DFT results

Ge (Fd-3m), under a constant hydrostatic tension of 2 GPa, in shear on (111) along [11-2], other stresses relaxed, stress and strain counted from the hydrostatic state / HSE06 on r2SCAN geometries (remark: on a coarse k-mesh that may miss the band edges) / Eg at σ_max(r2SCAN): 0.00 eV
Si (Fd-3m), in tension along [110], other stresses relaxed / HSE06 on r2SCAN geometries (remark: on a coarse k-mesh that may miss the band edges) / Eg at σ_max(r2SCAN): 0.00 eV
aluminum nitride AlN (P63mc), ordered alloy with Ga substituting for 1 of 8 Al atoms, wurtzite structure, neutral Al7GaN8 cell of symmetry P3m1, in tension along [0001], other stresses relaxed / r2SCAN (remark: on a coarse k-mesh that may miss the band edges) / HOMO–LUMO gap at the maximum r2SCAN stress (zero if the dopant introduces carriers): 2.75 eV